Computed values

## C₂₄H₂₂CoN₈O₄S₂ (P1̄)
r²SCAN+rVV10 results
magnetic moment: 0.0 μB/atom

## strontium calcium antimonide (Sr₂Ca₃Sb₃) (P6₃/mcm)
r²SCAN+rVV10 results
magnetic moment: 0.1 μB/atom

## rubidium bismuth neptunium sulfide (Rb₂BiNpS₄) (P2/m)
r²SCAN+rVV10 results
magnetic moment: 0.0 μB/atom

## actinium uranium hafnium oxide (AcUHfO₆) (P3̄1c)
r²SCAN+U results
magnetic moment: 0.1 μB/atom

## sodium tungsten fluoride (NaWF₅) (C2/c)
r²SCAN+U results
magnetic moment: 0.0 μB/atom

## titanium manganese arsenide (TiMn₂As₄) (C2/m)
DFT-r2SCAN results
magnetic moment: 0.0 μB/atom

## francium copper aluminum fluoride (FrCuAlF₆) (Imma)
DFT-r2SCAN results
magnetic moment: 0.0 μB/atom

## Ag₃MnCl₂F₆ (C2/m)
r²SCAN+U results
magnetic moment: 0.0 μB/atom